r2SCAN+rVV10 gives NdBO3(101) (Pnma) on top of SiO2(001) (P41212) a shortest distance across of 1.69 Å and an interface dipole of -5.75 eV.